Cu2ZnGaTe4 (I-42m, No. 121), neutral Cu(Zn) center, calculated in a cell of 32 atoms; HSE06; density of states within about 0.4 eV of the Fermi energy: 0.405 states/eV per atom
Cu9ZnGa2 (P4/mmm, No. 123), neutral Zn(Cu) center (site 1 of 4), calculated in a cell of 48 atoms; PBEsol; density of states within about 0.4 eV of the Fermi energy: 0.289 states/eV per atom